DFT results

Q: What does r2SCAN+D4 give for the (110) surface of BiSe (Cmcm)?
A: The work function Φ is 4.21 eV.

Task: estimate the r²SCAN result for Ti6N5(1 0 -1) (C2/m).
Answer: work function Φ 2.95 eV

Q: What does r²SCAN give for Ta2NbW6Os(1 1 1) (P4/mmm)?
A: The work function Φ is 4.49 eV.

Q: What does r²SCAN give for the (1 1 1) surface plane of Cu3Ge (tricopper germanide) (Pm-3m)?
A: The work function Φ is 4.80 eV.
When Cu3Ge (ε1 (orthorhombic), Pmmn) is measured, the work function is 4.47 eV (film, epitaxial on c-plane sapphire, twinned, average over surface, KPFM).

Task: estimate the r²SCAN result for Li2NbNi9Cu2Sb4(0 0 1) (I4/mmm) (NM calculation).
Answer: work function Φ 3.64 eV

Q: What does r²SCAN give for TaNbW2(2 1 1) (Fm-3m)?
A: The work function Φ is 4.00 eV.

Q: What does r²SCAN give for the (0001) surface of Zr3Al (P63/mmc)?
A: The work function Φ is 4.03 eV.

Q: What does r2SCAN+D4 give for Bi8Se(01-11) (P-3m1)?
A: The work function Φ is 4.20 eV.

Task: estimate the r²SCAN result for YTiSi(0 0 1) (P4/nmm).
Answer: work function Φ 2.81 eV

Task: estimate the r²SCAN result for Mo2Au2CO2(0001) (R-3m).
Answer: work function Φ 7.48 eV

Q: What does r²SCAN give for NbCoSi(0 1 3) (Pnma) (NM calculation)?
A: The work function Φ is 4.37 eV.

Q: What does r²SCAN give for B19 WIr(0 0 1) (Pmma)?
A: The work function Φ is 5.11 eV.

Q: What does r²SCAN give for Pt8Sb(3 0 1) (I4/mmm)?
A: The work function Φ is 5.47 eV.

Q: What does r²SCAN give for the (100) surface of ZrTi2N (Cmmm)?
A: The work function Φ is 4.17 eV.

Task: estimate the r²SCAN result for the (100) surface of Zr5Pd6Sn9 (P2221).
Answer: work function Φ 4.84 eV

Task: estimate the r²SCAN result for MoGaAl(1 3 1) (Cmcm).
Answer: work function Φ 4.50 eV